crystal, space group, system, theory, result
BiSb3S6, P21/m, -, HSE06, calculated minimum direct energy gap 1.82 eV; calculated band gap including spin-orbit coupling 1.54 eV
Ag2MnSiSe4, Pc, -, r2SCAN, shear modulus μ 14 GPa; E 38 GPa
Sr₃Fe₂O₅Br₂, "I4/mmm, tetragonal", -, r2SCAN+U+rVV10, bulk modulus B0 57 GPa
Heusler Co₂FeGa, -, -, "r2SCAN, harmonic", "lowest zone-centre optical mode frequency calculated with r2SCAN (negative if imaginary) 224 cm^-1; highest optical phonon frequency at the Gamma point calculated with r2SCAN without LO/TO splitting 267 cm^-1; r2SCAN minimum phonon frequency ω_min over cell-doubling modes (< 0 if imaginary) 132 cm^-1; phonon ω_min (r2SCAN, negative if imaginary, else 0) 0 cm^-1; r²SCAN maximum phonon frequency ω_max 301 cm^-1; mean vibrational frequency from the r²SCAN functional 218 cm^-1"
Ti₄NbN₄, "I4/m, tetragonal", -, r2SCAN, atomic volume 11 A^3/atom
Fe₄O₅, "Cmcm, orthorhombic", -, r2SCAN, average voltage vs. Li down to 0.05 V 1.54 V; capacity for lithium uptake on discharge to 0.05 V 883 mAh/g; volume expansion on discharge to 0.05 V vs. Li metal 90 %
CeAlSi2, P-3m1, (10-12) surface, r2SCAN, WF 3.5 eV
Sm₄InS₂, "Cmcm, orthorhombic", (131) slab, r2SCAN+rVV10, surface formation energy 1.1 J/m^2